Calculated properties

HSE gives Nb on Hf's site next to interstitial F in monoclinic HfO2 (P21/c) (remark: Nb_Hf–F_i can rearrange into a lower defect; the host may rearrange around F_i(0); F_i can rearrange into a lower defect) a pairing energy (neutral defects, positive if bound) of 2.79 eV.